DFT results

[hybrid DFT (HSE06)] bixbyite In2O3 (Ia-3), Fe on In's site, on the In site with 6 O neighbours at a mean 2.18 Å, net spin 3 μB at charge +2 and 4 μB at charge +1, in a metastable form at charge +1 (remark: a lower electronic state was found; such values missed their lab check): structural relaxation energy of the q = +2 state from the atomic positions of the q = +1 state = 0.80 eV, Huang–Rhys factor for lattice relaxation after the charge-state change +1 → +2, evaluated in charge state +2 = 21, effective phonon energy ħΩ in charge state +2, along the +2/+1 configuration coordinate = 33 meV, structural relaxation energy of the q = +1 state from the atomic positions of the q = +2 state = 1.08 eV, Huang–Rhys factor for lattice relaxation after the charge-state change +2 → +1, evaluated in charge state +1 = 29, effective phonon energy ħΩ in charge state +1, along the +2/+1 configuration coordinate = 34 meV
[hybrid DFT (HSE06)] quartz (silica) (P3221), arsenic at the oxygen position (AsO), M_tot = 1 μ_B at q = +2, M_tot = 0 μ_B at q = +1, metastable state at q = +1 (remark: it has rearranged away from the named sites; a lower state was found; such values missed their lab check): structural relaxation energy of the q = +2 state from the atomic positions of the q = +1 state = 0.99 eV, Huang–Rhys factor for lattice relaxation after the charge-state change +1 → +2, evaluated in charge state +2 = 21, effective phonon energy ħΩ in charge state +2, along the +2/+1 configuration coordinate = 35 meV, structural relaxation energy of the q = +1 state from the atomic positions of the q = +2 state = 1.01 eV, Huang–Rhys factor for lattice relaxation after the charge-state change +2 → +1, evaluated in charge state +1 = 22, effective phonon energy ħΩ in charge state +1, along the +2/+1 configuration coordinate = 34 meV
[HISS] IGZO (P2/m), rhodium at the gallium position (RhGa), ordered cations, spin moment of 2 μB in the 0 charge state and 1 μB in the -1 charge state (remark: such values missed their lab check): structural relaxation energy of the q = 0 state from the atomic positions of the q = -1 state = 1.10 eV, Huang–Rhys factor for lattice relaxation after the charge-state change -1 → 0, evaluated in charge state 0 = 36, effective phonon energy ħΩ in charge state 0, along the 0/-1 configuration coordinate = 26 meV, structural relaxation energy of the q = -1 state from the atomic positions of the q = 0 state = 1.10 eV, Huang–Rhys factor for lattice relaxation after the charge-state change 0 → -1, evaluated in charge state -1 = 37, effective phonon energy ħΩ in charge state -1, along the 0/-1 configuration coordinate = 25 meV
[hybrid DFT (HSE06)] silicon, carbon-hydrogen pair (C_Si–H_i), total magnetization (μB): 1 for q = 0, 0 for q = -1 (remark: such values missed their lab check): structural relaxation energy of the q = 0 state from the atomic positions of the q = -1 state = 0.11 eV, Huang–Rhys factor for lattice relaxation after the charge-state change -1 → 0, evaluated in charge state 0 = 5.1, effective phonon energy ħΩ in charge state 0, along the 0/-1 configuration coordinate = 22 meV, structural relaxation energy of the q = -1 state from the atomic positions of the q = 0 state = 0.07 eV, Huang–Rhys factor for lattice relaxation after the charge-state change 0 → -1, evaluated in charge state -1 = 3.7, effective phonon energy ħΩ in charge state -1, along the 0/-1 configuration coordinate = 19 meV
[DFT (r2SCAN)] zinc-blende Si0.5Ge0.5, iron at the silicon position (FeSi), chemically ordered alloy, total spin moment of 4 μ_B in the 0 charge state and 5 μ_B in the -1 charge state (remark: the spin is unsure; depends on the cell's size; such values missed their lab check): structural relaxation energy of the q = 0 state from the atomic positions of the q = -1 state = 0.02 eV, Huang–Rhys factor for lattice relaxation after the charge-state change -1 → 0, evaluated in charge state 0 = 1.2, effective phonon energy ħΩ in charge state 0, along the 0/-1 configuration coordinate = 18 meV, structural relaxation energy of the q = -1 state from the atomic positions of the q = 0 state = 0.03 eV, Huang–Rhys factor for lattice relaxation after the charge-state change 0 → -1, evaluated in charge state -1 = 1.5, effective phonon energy ħΩ in charge state -1, along the 0/-1 configuration coordinate = 19 meV
[DD-r2SCAN] monoclinic hafnium oxide, carbon at the oxygen position (CO), O site with Hf coordination number 3 and average bond distance 2.08 Å, supercell moment 0 μB for charge +6, 1 μB for charge +5 (remark: it has rearranged away from the named sites; one charge is never the lowest (negative U); an unsure charge correction; such values missed their lab check): structural relaxation energy of the q = +6 state from the atomic positions of the q = +5 state = 2.27 eV, Huang–Rhys factor for lattice relaxation after the charge-state change +5 → +6, evaluated in charge state +6 = 54, effective phonon energy ħΩ in charge state +6, along the +6/+5 configuration coordinate = 39 meV, structural relaxation energy of the q = +5 state from the atomic positions of the q = +6 state = 1.79 eV, Huang–Rhys factor for lattice relaxation after the charge-state change +6 → +5, evaluated in charge state +5 = 39, effective phonon energy ħΩ in charge state +5, along the +6/+5 configuration coordinate = 42 meV
[DD-r2SCAN] aluminum nitride, boron at the aluminum position (BAl), total magnetization (μB): 1 for q = +1, 0 for q = 0 (remark: from an extrapolated curve; such values missed their lab check): structural relaxation energy of the q = +1 state from the atomic positions of the q = 0 state = 2.08 eV, Huang–Rhys factor for lattice relaxation after the charge-state change 0 → +1, evaluated in charge state +1 = 39
[DFT (r2SCAN)] β-silicon nitride (P63/m), germanium at the nitrogen position (GeN), N site with Si coordination number 3 and average bond distance 1.73 Å, supercell moment 0 μB for charge +1, 1 μB for charge 0 (remark: one charge is never the lowest (negative U); such values missed their lab check): structural relaxation energy of the q = +1 state from the atomic positions of the q = 0 state = 0.97 eV, Huang–Rhys factor for lattice relaxation after the charge-state change 0 → +1, evaluated in charge state +1 = 26, effective phonon energy ħΩ in charge state +1, along the +1/0 configuration coordinate = 31 meV, structural relaxation energy of the q = 0 state from the atomic positions of the q = +1 state = 1.36 eV, Huang–Rhys factor for lattice relaxation after the charge-state change +1 → 0, evaluated in charge state 0 = 47, effective phonon energy ħΩ in charge state 0, along the +1/0 configuration coordinate = 25 meV
[DD-r2SCAN] germanium, silver substitutional (AgGe), total magnetization (μB): 0 for q = +1, 1 for q = 0 (remark: the spin is unsure; depends on the cell's size; such values missed their lab check): structural relaxation energy of the q = +1 state from the atomic positions of the q = 0 state = 0.03 eV, Huang–Rhys factor for lattice relaxation after the charge-state change 0 → +1, evaluated in charge state +1 = 6.1, effective phonon energy ħΩ in charge state +1, along the +1/0 configuration coordinate = 5 meV, structural relaxation energy of the q = 0 state from the atomic positions of the q = +1 state = 0.05 eV, Huang–Rhys factor for lattice relaxation after the charge-state change +1 → 0, evaluated in charge state 0 = 5.3, effective phonon energy ħΩ in charge state 0, along the +1/0 configuration coordinate = 9 meV
[DFT (r2SCAN)] gallium nitride, tungsten interstitial defect (W_i), M_tot = 1 μ_B at q = +3, M_tot = 2 μ_B at q = +2, metastable state at q = +3 (remark: such values missed their lab check): structural relaxation energy of the q = +3 state from the atomic positions of the q = +2 state = 0.56 eV, Huang–Rhys factor for lattice relaxation after the charge-state change +2 → +3, evaluated in charge state +3 = 16, effective phonon energy ħΩ in charge state +3, along the +3/+2 configuration coordinate = 30 meV, structural relaxation energy of the q = +2 state from the atomic positions of the q = +3 state = 0.65 eV, Huang–Rhys factor for lattice relaxation after the charge-state change +3 → +2, evaluated in charge state +2 = 18, effective phonon energy ħΩ in charge state +2, along the +3/+2 configuration coordinate = 31 meV
[DD-r2SCAN] 4H-SiC (P63mc), F on C's site, on the quasi-cubic site of C, net spin 1 μB at charge +2 and 0 μB at charge +1 (remark: one charge is never the lowest (negative U); such values missed their lab check): structural relaxation energy of the q = +2 state from the atomic positions of the q = +1 state = 1.05 eV, Huang–Rhys factor for lattice relaxation after the charge-state change +1 → +2, evaluated in charge state +2 = 34, effective phonon energy ħΩ in charge state +2, along the +2/+1 configuration coordinate = 29 meV, structural relaxation energy of the q = +1 state from the atomic positions of the q = +2 state = 0.72 eV, Huang–Rhys factor for lattice relaxation after the charge-state change +2 → +1, evaluated in charge state +1 = 20, effective phonon energy ħΩ in charge state +1, along the +2/+1 configuration coordinate = 34 meV
[HISS] ordered Hf0.5Zr0.5O2 (Pc), zirconium vacancy (VZr), total magnetization (μB): 0 for q = 0, 1 for q = -1 (remark: the same atoms are lower as another defect; a lower electronic state was found; such values missed their lab check): structural relaxation energy of the q = 0 state from the atomic positions of the q = -1 state = 3.06 eV
[hybrid DFT (HSE06)] hafnon (hafnium silicate), hydrogen interstitial defect (H_i), total magnetization (μB): 0 for q = +1, 1 for q = 0 (remark: one charge is never the lowest (negative U); from an extrapolated curve; such values missed their lab check): structural relaxation energy of the q = 0 state from the atomic positions of the q = +1 state = 3.41 eV
[HISS] cubic diamond (carbon), copper substitutional (CuC), total magnetization (μB): 2 for q = -1, 1 for q = -2 (remark: such values missed their lab check): structural relaxation energy of the q = -1 state from the atomic positions of the q = -2 state = 0.16 eV, Huang–Rhys factor for lattice relaxation after the charge-state change -2 → -1, evaluated in charge state -1 = 3.2, effective phonon energy ħΩ in charge state -1, along the -1/-2 configuration coordinate = 49 meV, structural relaxation energy of the q = -2 state from the atomic positions of the q = -1 state = 0.16 eV, Huang–Rhys factor for lattice relaxation after the charge-state change -1 → -2, evaluated in charge state -2 = 3.2, effective phonon energy ħΩ in charge state -2, along the -1/-2 configuration coordinate = 52 meV
[HISS] zinc-blende boron arsenide, boron vacancy (VB), total magnetization (μB): 3 for q = 0, 2 for q = -1 (remark: the spin is unsure; such values missed their lab check): structural relaxation energy of the q = 0 state from the atomic positions of the q = -1 state = 0.16 eV, Huang–Rhys factor for lattice relaxation after the charge-state change -1 → 0, evaluated in charge state 0 = 6.4, effective phonon energy ħΩ in charge state 0, along the 0/-1 configuration coordinate = 25 meV, structural relaxation energy of the q = -1 state from the atomic positions of the q = 0 state = 0.15 eV, Huang–Rhys factor for lattice relaxation after the charge-state change 0 → -1, evaluated in charge state -1 = 5.9, effective phonon energy ħΩ in charge state -1, along the 0/-1 configuration coordinate = 25 meV
[hybrid DFT (HSE06)] sapphire (alumina), ruthenium at the aluminum position (RuAl), total magnetization (μB): 0 for q = -1, 1 for q = -2 (remark: one charge is never the lowest (negative U); from an extrapolated curve; such values missed their lab check): structural relaxation energy of the q = -2 state from the atomic positions of the q = -1 state = 1.68 eV, Huang–Rhys factor for lattice relaxation after the charge-state change -1 → -2, evaluated in charge state -2 = 26
[DD-r2SCAN] baddeleyite (zirconia), sulfur at the oxygen position (SO), O site with Zr coordination number 3 and average bond distance 2.09 Å, supercell moment 0 μB for charge 0, 1 μB for charge -1 (remark: such values missed their lab check): structural relaxation energy of the q = 0 state from the atomic positions of the q = -1 state = 0.88 eV, Huang–Rhys factor for lattice relaxation after the charge-state change -1 → 0, evaluated in charge state 0 = 18, effective phonon energy ħΩ in charge state 0, along the 0/-1 configuration coordinate = 40 meV, effective phonon energy ħΩ in charge state -1, along the 0/-1 configuration coordinate = 35 meV
[hybrid DFT (HSE06)] gallium arsenide, nickel at the gallium position (NiGa), total magnetization (μB): 2 for q = -1, 1 for q = -2 (remark: such values missed their lab check): structural relaxation energy of the q = -1 state from the atomic positions of the q = -2 state = 0.14 eV, Huang–Rhys factor for lattice relaxation after the charge-state change -2 → -1, evaluated in charge state -1 = 9.5, effective phonon energy ħΩ in charge state -1, along the -1/-2 configuration coordinate = 14 meV, structural relaxation energy of the q = -2 state from the atomic positions of the q = -1 state = 0.13 eV, Huang–Rhys factor for lattice relaxation after the charge-state change -1 → -2, evaluated in charge state -2 = 8.9, effective phonon energy ħΩ in charge state -2, along the -1/-2 configuration coordinate = 13 meV
[r2SCAN+rVV10 with HSE06 band edges] ordered InAs0.25P0.75 (P-43m), boron interstitial defect (B_i), ordered alloy (remark: a lower state may be missing; unreliable, as a larger cell changes the relaxation energy greatly): structural relaxation energy after a defect of charge +3 captures an electron = 0.29 eV, average vibrational quantum for electron capture by a centre of charge +3 = 13 meV